DFT results

1. Li3Au8 (space group C2/m): OFR2 (remark: doubtful: it includes the strain energy of another functional's geometry) ΔE_f -0.34 eV/atom
2. TaFe4In (space group F-43m), neutral iron-on-tantalum antisite, 24-site supercell, all Δμ = 0 relative to the elemental phases: PET-OMat-S (machine-learned potential) E_f 1.44 eV
3. PtAg, thin film exposing the (10-11) face, ~9 Å thick ({20-21} of the parent hexagonal lattice): DFT-LDA average DOS within approximately ±0.2 eV of the Fermi level 0.839 states/eV per atom
4. LaCu10In (space group Pmmm), neutral copper vacancy defect (site 3 of 5), 24-site supercell, all Δμ = 0 relative to the elemental phases: r2SCAN+SOC E_f 0.76 eV
5. Cd4HgSeTe4 (space group Cm), (0 1 0) slab, film thickness 6.8 Å: HSE γ_surf 0.23 J/m2
6. CaCu3Si2Ge2O12 (space group C2/m): r²SCAN G_VRH 160.3 GPa, Young's modulus (Voigt–Reuss–Hill average) 397.4 GPa, max. atomic spin moment m_s 0.687 μB, mixing energy relative to CaCu3Ge4O12 and CaCu3Si4O12 in the Im-3 structure 7.886 meV/atom, ν_VRH 0.240, longitudinal wave velocity of the polycrystalline aggregate 8.951 km s⁻¹
7. Sc3Se2 (space group Pnma), In substituting for Sc (site 2 of 3), 1 in 24: HSE average DOS within approximately ±0.4 eV of the Fermi level 0.397 states/eV per atom
8. SnSi3C (space group Imm2), (0 1 0) slab, film thickness 7.5 Å: r²SCAN mean nearest-neighbor separation 2.205 Å, slab thickness between the outermost nuclei 6.905 Å, shortest interatomic distance 1.950 Å
9. TaAu (space group P4/mmm), (1 0 1) slab, film thickness 11.8 Å: r2SCAN+D3(BJ) vacuum work function 4.69 eV
10. La2Pd3AuSb4 (space group P-4m2), neutral gold-on-lanthanum antisite, 30-site supercell, all Δμ = 0 relative to the elemental phases: r²SCAN (remark: doubtful: the cell's symmetry or starting geometry may have kept it from a lower structure) E_f 4.62 eV
11. In2B2PAs3 (space group Cm), neutral B vacancy (site 1 of 2), 32-atom cell, from the pure elements: vdW-DF3-opt1 (remark: doubtful: it includes the strain energy of another functional's geometry) E_f -1.28 eV
12. Ba2ScBiO6 (space group Fm-3m): HSE cell parameter a 8.356 Å
13. MgTi2Mo (space group P4/mmm): optPBE-vdW Debye temperature derived from elastic moduli 312.2 K
14. FeCo5, thin film exposing the (010) face, thickness ≈ 10 Å, Pt substituted for the outermost Co: GGA-PBEsol average DOS within approximately ±0.2 eV of the Fermi level 1.070 states/eV per atom, spin polarisation near the Fermi level -50.20 %, max. atomic spin moment m_s 2.764 μB
15. ScInGaN3 (space group C2), neutral indium vacancy defect (site 1 of 2), 36-site supercell: AM05 net spin magnetic moment per cell 1.089 μB, max. atomic spin moment m_s 0.133 μB
16. Fe6PtPdNi4 (space group P4mm), copper on the nickel site (site 3 of 4), 25% Cu-doped: GGA-PBEsol cell parameter a 2.569 Å, length of lattice vector c 21.42 Å, ⟨d⟩ from the doped site to its 12 NNs 2.545 Å, relative variation of the volume per atom 0.716 %
17. PtNi6Ge (space group P-6m2), neutral hydrogen at an interstitial site, 24-site supercell, all Δμ = 0 relative to the elemental phases: DFT-LDA (remark: doubtful: it includes the strain energy of another functional's geometry) E_f -0.56 eV
18. HfSnPt2S8 (space group Cm), Al substituting for Sn, 1 in 4: r2SCAN+D3(BJ) cell parameter a 23.03 Å, lattice constant b 3.580 Å, length of lattice vector c 6.077 Å, ⟨d⟩ from the doped site to its 6 NNs 2.414 Å, relative variation of the volume per atom -2.320 %
19. L10 PtHg, (1 1 0) slab, film thickness 8.4 Å: MACE-MPA-0 (machine-learned potential) γ_surf 0.75 J/m2
20. Ba4SeTe3 (space group Pmmm), neutral barium vacancy defect (site 1 of 3), 32-site supercell: WC (remark: doubtful: the moment doesn't fit the electron count, so bands are partly filled on this k-mesh) net spin magnetic moment per cell 0.945 μB, max. atomic spin moment m_s 0.263 μB
21. α-GaBr2 (space group Pnna), (001) surface, 15.0 Å film: r²SCAN ionization potential (IP) 6.96 eV
22. MnPdCu4 (space group F-43m), magnesium on the manganese site, 1 in every 4 substituted: GGA-PBEsol average DOS within approximately ±0.4 eV of the Fermi level 0.453 states/eV per atom, spin polarisation near the Fermi level -15.06 %, net spin magnetic moment per cell 12.8 μB, max. atomic spin moment m_s 3.982 μB
23. CdInSbS (space group R3m), copper on the cadmium site, 1 in every 7 substituted: PET-MAD-S 1.6 (machine-learned potential) substitution energy E_sub 1.13 eV
24. Ti4Ta4W3 (space group C2/m), (100) surface, 14.4 Å film: DFT-LDA (remark: doubtful: it includes the strain energy of another functional's geometry) γ_surf 2.46 J/m2